DFT results

* interface between HfB2 and InAs(100): r2SCAN meta-GGA areal energy density of the interface 1.66 J m-2
* rhombohedral RbHoS2(10-14)/α-BaCu2S2(001): r²SCAN+rVV10 with HSE06 band edges (remark: 4f levels left out) valence band lineup (RbHoS2 measured from BaCu2S2) -1.51 eV, conduction band lineup (RbHoS2 measured from BaCu2S2) -0.386 eV
* CuZn(110)–TiC(001) interface: r²SCAN+rVV10 work of separation 2.05 J m-2, work of adhesion (capped at twice the metal surface energy) 2.05 J m-2, contact angle 74.2 degrees, equilibrium interfacial distance d0 2.17 Å
* tetragonal K2HgO2(001)/cubic Ge(110), coincidence cell 2: r²SCAN+rVV10 with HSE06 band edges valence band lineup (K2HgO2 measured from Ge) -0.894 eV, conduction band lineup (K2HgO2 measured from Ge) 1.72 eV
* rhombohedral Ni3S2(01-12) deposited on tetragonal Li2CN2(101): r²SCAN+rVV10 with HSE06 band edges (remark: this method failed a lab check: a barrier's change between two metals on one substrate) Schottky barrier height for electrons 3.20 eV, Schottky barrier height for holes 1.71 eV
* AlB2-type YSi2(10-11) grown on CsCl-type YbPd(110): r²SCAN+rVV10 work of separation 1.98 J m-2, minimum interfacial distance 2.45 Å, work function difference (YSi2 minus YbPd) 0.820 eV
* bcc Na(110) grown on orthorhombic BaPdS2(010): r²SCAN+rVV10 (remark: this method failed a lab check: work of separation) work of separation 0.765 J m-2
* orthorhombic YF3(010)/cubic ZnS(110): r²SCAN+rVV10 with HSE06 band edges valence band lineup (YF3 measured from ZnS) -4.23 eV, conduction band lineup (YF3 measured from ZnS) 2.68 eV
* monolayer WS2 on Ir(100): r²SCAN+rVV10 energy per unit area to separate the interface into unrelaxed slabs 1.64 J m-2, monolayer–substrate separation 2.26 Å, WF of the contact 5.76 eV, change in E_vac after adding the 2D layer -1.05 eV
* rhombohedral Ga2O3(01-12) grown on monoclinic HfZrO4(001) [ferroelectric hafnia (100)]: r²SCAN+rVV10 work of separation 2.43 J m-2, minimum interfacial distance 1.91 Å, potential step due to the interface dipole -0.259 eV
* Fm-3m Ag(100) on C2/m Sc2Si2O7(010), fit 4: r²SCAN+rVV10 (remark: this method failed a lab check: work of separation) work of separation 0.800 J m-2
* cubic Fe(110) grown on orthorhombic Y3Ge4(001): r²SCAN+rVV10 work of separation 2.86 J m-2, minimum interfacial distance 2.34 Å, work function difference (Fe minus Y3Ge4) 1.95 eV